Simulation summary

formula & symmetry & method & remark & formation energy [eV/atom] & experimental value \\
\hline
Nb$_{10}$Si$_{6}$C & P$\bar{3}$1m & r²SCAN & - & -0.76 & - \\
Gd$_{2}$Pd$_{6}$In & P$\bar{3}$m1 & HSE & - & -0.87 & - \\
CaTiPt$_{6}$ & P4/mmm & PET-OMat-S (machine-learned potential) & - & -0.75 & - \\
CoAu$_{2}$Cu$_{3}$Sn$_{6}$ & P3m1 & HSE & doubtful: it includes the strain energy of another functional's geometry & -0.02 & - \\
AuHg2GaTe4 & I-4 & MACE-MPA-0 (machine-learned potential) & - & -0.23 & - \\
Sr$_{3}$RuS$_{6}$ & R$\bar{3}$c & MS-PBEl & doubtful: it includes the strain energy of another functional's geometry & -1.04 & - \\
CaV$_{2}$O$_{4}$ & Cmcm & GGA-PBEsol & not the ground state; doubtful & -2.57 & - \\
Sc$_{3}$In$_{2}$N$_{5}$ & Immm & BLYP & doubtful: it includes the strain energy of another functional's geometry & -0.91 & - \\
Ag$_{12}$In$_{3}$Sn & Im$\bar{3}$m & TM & doubtful: it includes the strain energy of another functional's geometry & -0.06 & - \\
Zr$_{6}$SiSb$_{2}$ & P$\bar{6}$2m & r²SCAN & - & -0.82 & - \\
Cu$_{3}$P (tricopper phosphide) & Pm$\bar{3}$m & revTPSS & - & 0.51 & Cu3P (P63cm): formation enthalpy -152.3 kJ/mol, or -0.3946 eV/atom (298 K) \\
Ti$_{3}$Pt$_{2}$Ni & P2$_{1}$/m & HSE & doubtful: it relaxed to a cell whose proportions differ from the given one's by over 8% & -0.84 & - \\